Q: What does PBEsol give for Hf4Ru5In [P4/mmm, No. 123]?
A: The lowest optical phonon at the zone centre (negative if imaginary) is 51.37 cm⁻¹.

Task: estimate the PET-OMat-S (machine-learned potential) result for Ti3Mo5 [P4/mmm, No. 123].
Answer: lowest optical phonon at the zone centre (negative if imaginary) 34.55 cm⁻¹

Q: What does PBEsol give for La2AsTe [Cmme, No. 67]?
A: The lowest optical phonon at the zone centre (negative if imaginary) is 52.87 cm⁻¹.

Task: estimate the PBEsol result for NbTaGe [P4/nmm, No. 129].
Answer: lowest optical phonon at the zone centre (negative if imaginary) 88.08 cm⁻¹, reflectance at 589 nm 51.12 %, refractive index at 589 nm 4.087, refractive index at 193 nm 2.306 and extinction coefficient at 193 nm 2.199

Task: estimate the PET-MAD-S 1.6 (machine-learned potential) result for Al2W5 [R-3m].
Answer: lowest optical phonon at the zone centre (negative if imaginary) 113.7 cm⁻¹

Q: What does r2SCAN give for In2AlSb3 [Imm2, No. 44]?
A: The lowest optical phonon at the zone centre (negative if imaginary) is 44.61 cm⁻¹.

Task: estimate the HSE06 result for TiV2AlC2 [P6_3/mmc, No. 194].
Answer: lowest optical phonon at the zone centre (negative if imaginary) 90.85 cm⁻¹

Q: What does MACE-MPA-0 (machine-learned potential) give for La2AsBi [P4/mmm, No. 123]?
A: The lowest optical phonon at the zone centre (negative if imaginary) is 52.85 cm⁻¹.

Q: What does WC give for fluorite-type NiSi2 ((001) in-plane biaxial strain of +1.5%, no out-of-plane cell relaxation)?
A: The lowest optical phonon at the zone centre (negative if imaginary) is 292.5 cm⁻¹.

Task: estimate the PET-OMAD-S (machine-learned potential) result for V7Mo [P4/mmm, No. 123].
Answer: lowest optical phonon at the zone centre (negative if imaginary) 129.7 cm⁻¹

Q: What does HSE12 give for MgSc2Fe [P4/mmm, No. 123] (under biaxial strain of +1% in the (001) plane)?
A: The lowest optical phonon at the zone centre (negative if imaginary) is 169.7 cm⁻¹.

Task: estimate the MACE-MPA-0 (machine-learned potential) result for FeIr7 [Fm-3m, No. 225] (remark: not the ground state).
Answer: lowest optical phonon at the zone centre (negative if imaginary) 88.56 cm⁻¹

Task: estimate the HSEsol result for HfMn2Sb2 [I4/mmm, No. 139].
Answer: lowest optical phonon at the zone centre (negative if imaginary) 69.50 cm⁻¹

Q: What does PET-OMat-S (machine-learned potential) give for Hf2Rh2Zn [P4/mbm, No. 127]?
A: The lowest optical phonon at the zone centre (negative if imaginary) is -84.28 cm⁻¹.

Q: What does SevenNet-l3i5 (machine-learned potential) give for Ti5Co4Pt [P4/mmm, No. 123]?
A: The lowest optical phonon at the zone centre (negative if imaginary) is 38.23 cm⁻¹.

Q: What does PBEsol give for Ca6Fe2O [Fm-3m, No. 225]?
A: The lowest optical phonon at the zone centre (negative if imaginary) is -200.9 cm⁻¹.

Q: What does PET-MAD-S 1.6 (machine-learned potential) give for Tl3BiTe4 [I4/mmm, No. 139]?
A: The lowest optical phonon at the zone centre (negative if imaginary) is -39.96 cm⁻¹.

Q: What does HSE06+D3 give for C2H3P [Cmc2_1, No. 36]?
A: The lowest optical phonon at the zone centre (negative if imaginary) is 44.86 cm⁻¹.

Q: What does MACE-MPA-0 (machine-learned potential) give for Ba2TiO2S2 [P21/m]?
A: The lowest optical phonon at the zone centre (negative if imaginary) is 60.63 cm⁻¹.

Q: What does PBEsol give for V5CrFe4 [P4/mmm, No. 123] (remark: doubtful)?
A: The lowest optical phonon at the zone centre (negative if imaginary) is 71.71 cm⁻¹.

Q: What does r2SCAN give for Pd2CuSn [Fm-3m]?
A: The lowest optical phonon at the zone centre (negative if imaginary) is 123.8 cm⁻¹.

Q: What does PET-OMat-S (machine-learned potential) give for LuScSb [I4/mmm, No. 139]?
A: The lowest optical phonon at the zone centre (negative if imaginary) is 65.48 cm⁻¹.

Q: What does SevenNet-l3i5 (machine-learned potential) give for RbTlRuF6 [F-43m, No. 216]?
A: The lowest optical phonon at the zone centre (negative if imaginary) is -59.86 cm⁻¹.

Q: What does MACE-MPA-0 (machine-learned potential) give for ZrRuSi4C6 [Pmm2, No. 25]?
A: The lowest optical phonon at the zone centre (negative if imaginary) is 55.22 cm⁻¹.

Q: What does HSE06 give for MgYRh2Ga2 [P-3m1, No. 164]?
A: The lowest optical phonon at the zone centre (negative if imaginary) is 106.2 cm⁻¹.

Q: What does PET-OMat-S (machine-learned potential) give for La4TiPS2 [P2/m, No. 10]?
A: The lowest optical phonon at the zone centre (negative if imaginary) is 48.85 cm⁻¹.

Q: What does SevenNet-l3i5 (machine-learned potential) give for Sc2CdGa2 [P4/mbm, No. 127]?
A: The lowest optical phonon at the zone centre (negative if imaginary) is 58.90 cm⁻¹.

Task: estimate the PBEsol result for Ba3SrSn2O6 [P-3m1].
Answer: lowest optical phonon at the zone centre (negative if imaginary) -127.8 cm⁻¹, mean electronic relative permittivity 4.906, long-wavelength refractive index (mean over directions) 2.215 and birefringence (extraordinary less ordinary index) -0.034

Q: What does SevenNet-0 (machine-learned potential) give for Zr3IrCo2 [P-3m1, No. 164]?
A: The lowest optical phonon at the zone centre (negative if imaginary) is -73.54 cm⁻¹.

Q: What does MACE-MPA-0+D3(BJ) (machine-learned potential) give for YAlB2O6 [R-3]?
A: The lowest optical phonon at the zone centre (negative if imaginary) is 142.9 cm⁻¹.

Task: estimate the PET-MAD-S 1.6 (machine-learned potential) result for Cd3Zn2S4Se [Imm2, No. 44].
Answer: lowest optical phonon at the zone centre (negative if imaginary) -128.3 cm⁻¹

Task: estimate the PBEsol result for SrPbMgH6 [P3m1, No. 156] (remark: doubtful: two programs disagree under PBEsol).
Answer: lowest optical phonon at the zone centre (negative if imaginary) -192.1 cm⁻¹